DFT results

Formula & Space group & Case & Theory & Remark & Result \\
\hline
Ba1 Co2 Ga5(100) slab & #71 & 4.0 Å film & HSE & - & work function 2.84 eV \\
Ir3 Ta1(0001) slab & #166 & 17.8 Å film & LDA & - & calculated band gap 0.00 eV \\
Mg1 Ru6 V5(001) slab & #71 & 6.3 Å film & GGA-PBEsol & - & density of states within about 0.2 eV of the Fermi level 1.102 states/eV per atom \\
Au3 Hf2 Pd1 & #99 & - & r2SCAN-L & doubtful: it includes the strain energy of another functional's geometry & formation energy -0.64 eV per atom \\